Lu2In2SeS5 (Cm) by r2SCAN+D3(BJ) => directionally averaged hole effective mass (harmonic mean) 0.624 m_e
MgPb3S4 (C2/m), -1% biaxial strain in the (001) plane by PET-OMat-S (machine-learned potential) => elastic strain energy 1.491 meV/atom, average in-plane stress (σ<sub>xx</sub> + σ<sub>yy</sub>)/2 (tensile > 0) -0.969 GPa
MnCr<sub>2</sub>TiO<sub>8</sub> (Cm) by DFT (r2SCAN) => V/N 11.1 A^3/atom
ScYN<sub>2</sub> (R-3m) by hybrid DFT (HSE06) => computed direct gap E<sub>g</sub>,dir 1.733 eV
ZrTeS<sub>2</sub> (Pm), +1% (001) biaxial strain by HSE06+D3(BJ) => computed direct gap E<sub>g</sub>,dir 0.822 eV
ZrCo<sub>2</sub>Si<sub>2</sub> (I4/mmm), -3% [100] uniaxial strain by PET-OMat-S (machine-learned potential) => V/N 13.4 A^3/atom
LiLu2OsO6 (P21/c) by DFT (PBEsol) => formation energy per atom -2.49 eV/atom
CoIrCaSi<sub>2</sub> (C2) by optPBE-vdW => density of states N(E) averaged over approximately E<sub>F</sub> ± 0.4 eV 0.429 states/eV per atom
yttrium(III) iodide (YI<sub>3</sub>), nanosheet, lattice fixed to that of NpI<sub>3</sub> by EV93 => CBM depth below vacuum 3.24 eV
Mo<sub>2</sub>W<sub>2</sub>Se<sub>3</sub>Te<sub>5</sub> (P3m1), -1.5% (0001) biaxial strain by rev-vdW-DF2 => elastic strain energy 6.077 meV/atom, average in-plane stress (σ<sub>xx</sub> + σ<sub>yy</sub>)/2 (tensile > 0) -2.769 GPa
Zn<sub>2</sub>Hg<sub>2</sub>S<sub>3</sub>Te (P4mm) by DFT (PBEsol) => formation energy per atom -0.21 eV/atom
NiIrMo<sub>2</sub>Si<sub>2</sub> (F-43m), under an applied pressure of 8 GPa by vdW-DF => density of states N(E) averaged over approximately E<sub>F</sub> ± 0.4 eV 0.925 states/eV per atom